Calculated properties

Q: What does r2SCAN give for YScSi (space group I4/mmm)?
A: The shear modulus is 55.8 GPa, the Young's modulus is 135 GPa, the Poisson ratio is 0.21, the density is 3.91 g/cm³, the hydrostatic bulk modulus is 76.9 GPa and the universal anisotropy index is 0.21.

Q: What does r2SCAN give for MgZn2SeO6 (space group C2/c)?
A: The electron density of states mass is 0.33 m_e, the effective density of conduction states at 300 K is 4.8e+18 per cm³, the distance to the next conduction band is 1.67 eV, the hole mass is 3.7 m_e, the hole density of states mass is 15 m_e and the effective density of valence states at 300 K is 1.5e+21 per cm³.

Q: What does r2SCAN give for Ti4CSb2 (space group I4/mmm)?
A: The density is 6.03 g/cm³.

Task: estimate the r2SCAN result for Mg6Ir2Pd (space group No. 164).
Answer: calculated band gap 0.00 eV

Q: What does r2SCAN give for Ca2Pt4ZnSi3 (space group No. 115)?
A: The states at the Fermi level per eV per atom of its element (Ca 3d) is 0.42, the states at the Fermi level per eV per atom of its element (Pt 5d) is 0.34, the states at the Fermi level per eV per atom of its element (Zn 3d) is 0.013 and the states at the Fermi level per eV per atom of its element (Si 3p) is 0.54.

Q: What does r2SCAN+rVV10 give for C6H18Cl4CoN2 (space group P-1)?
A: The electrons per atom (filled shells, N 2p) is 3.7, the band centre from the valence band top (filled shells, N 2p) is -8.45 eV, the electrons per atom (filled shells, H 1s) is 0.6, the band centre from the valence band top (filled shells, H 1s) is -6.05 eV, the electrons per atom (filled shells, Co 3d) is 7.3 and the band centre from the valence band top (filled shells, Co 3d) is -2.10 eV.

Task: estimate the r2SCAN result for RbCaF3 (space group No. 221).
Answer: bulk over shear modulus 1.85, longitudinal sound speed 5.25 km/s, transverse sound speed 2.94 km/s, mean sound speed 3.27 km/s, Debye temperature 374 K and minimum lattice thermal conductivity 0.91 W/(m K)
In experiments on it, the longitudinal speed of sound is 5.028 km/s (cubic perovskite, 298 K, isotropic Hill average of measured single-crystal elastic constants, ultrasonic pulse), the transverse speed of sound is 2.821 km/s (cubic perovskite, 298 K, isotropic Hill average of measured single-crystal elastic constants, ultrasonic pulse) and the Debye temperature is 358.7 K (cubic perovskite, 298 K, from elastic constants, from Hill-average sound velocities, ultrasonic pulse).

Task: estimate the r2SCAN+rVV10 result for Cs2P3 (space group No. 70).
Answer: electron density of states mass 3.4 m_e, effective density of conduction states at 300 K 1.6e+20 per cm³, distance to the next conduction band 0.01 eV, hole mass 4.5 m_e, hole density of states mass 9.3 m_e and effective density of valence states at 300 K 7.1e+20 per cm³